First-principles data

| Crystal | Symmetry | Theory | Remark | Energy of mixing from Pd2NiGe4 and Pd2NiSi4 in the R-3m structure [meV/atom] |
|---|---|---|---|---|
| Pd4Ni2Si5Ge3 | Cm | SG4 | doubtful: it includes the strain energy of another functional's geometry | 5.429 |